Calculated properties

orthorhombic BeSiSb2 (Amm2, #38) was studied in TM, where its heat of formation equals 0.18 eV atom⁻¹.
Within DFT (PBEsol), rhombohedral TaRu3O8 (R-3, #148) is found to have a heat of formation of -1.45 eV atom⁻¹.
orthorhombic Ta3C4 (Immm, #71) was studied in BEEF-vdW (remark: doubtful: the cell's symmetry or starting geometry may have kept it from a lower structure), where its heat of formation equals 0.31 eV atom⁻¹.
Within DFT-LDA, triclinic C10H7F2NO3S (P-1, #2) (remark: doubtful: it includes the strain energy of another functional's geometry) is found to have a heat of formation of -0.45 eV atom⁻¹.
trigonal RbCsAg2Te2 (P-3m1, #164) was studied in PET-MAD-S 1.6 (machine-learned potential), where its heat of formation equals -0.80 eV atom⁻¹.
rhombohedral WTe3Se8 (R-3m, #166) was studied in DFT-LDA (remark: doubtful: it includes the strain energy of another functional's geometry), where its heat of formation equals -0.04 eV atom⁻¹.
rhombohedral In7As4Sb3 (R3, #146) was studied in r2SCAN meta-GGA, where its heat of formation equals -0.32 eV atom⁻¹.
tetragonal WCu8 (I4/mmm, #139) was studied in PET-OMat-S (machine-learned potential), where its heat of formation equals 0.22 eV atom⁻¹.
tetragonal YCu2GeP (I4mm, #107) was studied in HSE06 hybrid DFT (remark: doubtful: it includes the strain energy of another functional's geometry), where its heat of formation equals -0.62 eV atom⁻¹.
Within r2SCAN+D3(BJ), orthorhombic HIrS2 (Pmn2_1, #31) is found to have a heat of formation of -0.41 eV atom⁻¹.
Within r2SCAN meta-GGA, tetragonal Ni2CuSn (P4/mmm, #123) is found to have a heat of formation of -0.08 eV atom⁻¹.
Tl2CdTe2 (P21/m) was studied in DFT-LDA (remark: doubtful: it includes the strain energy of another functional's geometry), where its heat of formation equals -0.11 eV atom⁻¹.
Within vdW-DF-cx, tetragonal CaLaCd (I4mm, #107) is found to have a heat of formation of -0.20 eV atom⁻¹.
Within HSE06 hybrid DFT, monoclinic RbKCu4Cl4I2 (Pm, #6) is found to have a heat of formation of -1.06 eV atom⁻¹.
Within DFT (PBEsol), orthorhombic SrPdNiAl5 (Imm2, #44) is found to have a heat of formation of -0.56 eV atom⁻¹.
rhombohedral Mg3SnZn3O7 (R3m, #160) was studied in SevenNet-0 (machine-learned potential), where its heat of formation equals -1.88 eV atom⁻¹.